DFT-r2SCAN predicts that Nb7BaO9 in #123 (r2SCAN structure) has a ρλ along the a axis at constant λ of 20.0 ×10⁻¹⁶ Ω m², a (ρ₀λ)_c, constant mean free path of 82.5 ×10⁻¹⁶ Ω m² and a resistivity-mean free path product ρλ in the constant-λ approximation (from the orientationally averaged conductivity) of 26.8 ×10⁻¹⁶ Ω m².